DFT results

1. amorphous InGaZnO<sub>4</sub> quenched at 3 K/ps, Zn atom (bonded to 4 O; 3.52 Å from the defect) at an O vacancy holding two H (charge 0; as two H on metals; the missing O was bonded to 2 In and 1 Zn; nearest metals In at 2.0 Å, In at 2.1 Å, Zn at 2.2 Å, Ga at 2.9 Å and Zn at 3.3 Å): HSE06 on r²SCAN geometries (remark: such values missed their lab check; a learned potential made the glass) nuclear quadrupole coupling constant C_Q of ⁶⁷Zn -24.1 MHz